DFT results

## Fe2SnSi (P-6m2), at 3 GPa
PBEsol results
density of states within about 0.4 eV of the Fermi level: 0.902 states/eV per atom
spin polarisation near the Fermi level: -58.91 %
largest spin moment on one atom: 1.146 μB

## Cd3 Sn1 Te4 (No. 123)
r²SCAN results
remark: doubtful
density of states within about 0.4 eV of the Fermi level: 0.208 states/eV per atom

## YLuAl2O6 (P-3m1)
PBEsol results
hole mass (harmonic mean over directions): 1.270 m_e

## Cr1 Cs3 F12 Mn2 (No. 38)
PET-OMat-S (machine-learned potential) results
volume: 18.5 Å³/atom

## C15 LaIr2
r²SCAN results
lowest optical phonon at the zone centre (negative if imaginary): 58.76 cm⁻¹

## Ga1 In1 N2 (No. 8), uniaxial strain ∥ [100]: +0.8%
PBE results
lattice constant a: 12.59 Å
lattice constant b: 3.384 Å
lattice constant c: 5.914 Å
density: 6.357 g/cm³
mean distance to the nearest neighbour: 2.026 Å
shortest distance from In to its first shell of neighbours: 2.134 Å

## Hf1 O8 Sn2 W1 (No. 47)
PBE results
volume: 12.7 Å³/atom

## Hg1 O6 Os1 Sr2 (No. 225)
AM05 results
net moment: 0.20 μB/atom